First-principles data

## cubic CdSe (110) contacted by monoclinic MoO₂ (10-1)
r²SCAN+rVV10 with HSE06 band edges results
remark: this method failed a lab check: a barrier's change between two metals on one substrate
electron barrier: 0.144 eV
hole barrier: 1.25 eV

## Sm/BeTe (110) interface
r2SCAN results
interface energy: -1.44 J/m²